DFT results

## Li3LaI6 [C2]
r²SCAN+rVV10 results
ΔE$_f$: -1.49 eV per atom

## Li$_4$Ni$_3$Ti$_3$Sn$_2$O$_{16}$ [P1], 119Sn Mössbauer parameters
r2SCAN results
site-averaged isomer shift δ$_{IS}$ (CaSnO$_3$ or SnO$_2$ reference): 0.20 mm/s

## Ag3Ga7 [C2/m]
r2SCAN results
ΔE$_f$: 0.09 eV per atom

## Nb$_4$GaC$_2$S [P$\bar{6}$m2]
r2SCAN results
plasma frequency: 4.51 eV
rms electron group velocity at E$_F$: 5.72 ×10⁵ m/s
ρ$_{0λ}$ product: 14.7 ×10⁻¹⁶ Ω m²
smallest principal plasma frequency: 1.90 eV
largest intraband plasma frequency: 5.35 eV
electrical resistivity times electron mean free path (ρ·λ) for transport along the best axis: 10.6 ×10⁻¹⁶ Ω m²

## C$_{12}$H$_{12}$CuN$_2$O$_2$S [P$\bar{1}$]
r²SCAN+rVV10 results
d$_{NN}$(H–C): 1.08 Å
d$_{NN}$(N–C): 1.18 Å
d$_{NN}$(C–O): 1.35 Å
d$_{NN}$(C–C): 1.37 Å
d$_{NN}$(C–S): 1.62 Å
d$_{NN}$(N–Cu): 1.91 Å

## ZrSb2 [I4/mcm]
r2SCAN results
real part of the relative permittivity at 633 nm: 16
imaginary part of the relative permittivity at 633 nm: 22

## PbZn$_2$(BO$_3$)$_2$ [Pccn]
r2SCAN results
C11: 159 GPa
C12: 38.1 GPa
C13: 26.5 GPa
C22: 57.9 GPa
C23: 28.3 GPa
C33: 95.5 GPa

## UMoO5 [Pcca, no. 54]
r²SCAN+U results
⟨q$_{Bader}$⟩(U): 2.93 e
⟨q$_{Bader}$⟩(Mo): 2.64 e
⟨q$_{Bader}$⟩(O): -1.11 e

## Na$_2$PbV$_2$O$_7$ [R32]
r2SCAN results
per-atom electron population of the occupied O(2p) states: 4.9
occupied O 2p band centre relative to the VBM: -2.30 eV

## Sc$_5$Pt$_2$As [I4/mcm]
r2SCAN results
calculated bandgap energy: 0.00 eV

## Sc$_4$FeBi [C2/c]
r2SCAN results
d$_{NN}$(Sc–Fe): 2.65 Å
d$_{NN}$(Sc–Bi): 3.08 Å

## Fr$_2$ZnGe [Cmcm]
r²SCAN+SOC results
SOC-induced valence-band spin splitting: 0.00 meV
α (VB spin splitting): 0.00 eV Å
conduction-band spin splitting Δ$_c$: 0.00 meV
linear spin-splitting coefficient of the conduction band: 0.00 eV Å

## HoRhSi [Pnma]
r2SCAN results
⟨q$_{Bader}$⟩(Ho): 1.57 e
⟨q$_{Bader}$⟩(Rh): -1.25 e
⟨q$_{Bader}$⟩(Si): -0.33 e

## Sc$_3$Hf$_4$TiN$_8$ [R$\bar{3}$m]
r2SCAN results
d$_{NN}$(Hf–N): 2.23 Å
d$_{NN}$(Ti–N): 2.23 Å
d$_{NN}$(Sc–N): 2.25 Å

## MgNiZn3 [P1]
r2SCAN results
d$_{NN}$(Ni–Zn): 2.39 Å
d$_{NN}$(Zn–Zn): 2.44 Å
d$_{NN}$(Mg–Ni): 2.65 Å
d$_{NN}$(Mg–Zn): 2.67 Å

## Cs$_2$TlIrBr$_6$ [Fm$\bar{3}$m]
HSE06 results
calculated E$_g$ (direct): 2.84 eV
calculated E$_{gap}$ with SO coupling: 2.34 eV
calculated minimum direct band gap with spin-orbit coupling: 2.48 eV